{"formula": "low-density a-InGaZnO4 (ρ = 5.24 g/cm³)", "case": "In atom (bonded to 5 O; 3.49 Å from the defect) at an O vacancy holding two H (charge +2; as one H on metal and a hydroxyl; the missing O was bonded to 2 Ga and 1 Zn; nearest metals Ga at 1.9 Å, Ga at 1.9 Å, Zn at 2.6 Å, In at 3.6 Å and Ga at 3.8 Å)", "xc": "r2SCAN", "remark": "such values missed their lab check, which had only other elements; a learned potential made the glass", "quadrupole coupling constant C_Q of ¹¹⁵In [MHz]": -246, "electric field gradient asymmetry parameter": 0.63}